DFT results

| Formula | Method | Remark | Work of separation [J/m²] |
|---|---|---|---|
| I4/mmm VNi3(101) on Ibam Ba2ZnAs2(110) | r2SCAN+rVV10 | this method failed a lab check: work of separation | 1.60 |